{"formula": "tetragonal SnAuRuEr", "sg": "I-4m2", "xc": "DFT-HSE06", "remark": "doubtful: the cell and its end members may not have kept one structure", "ErAu2Sn–ErRu2Sn mixing energy (Fm-3m endmembers as reference) [meV/atom]": 208.5}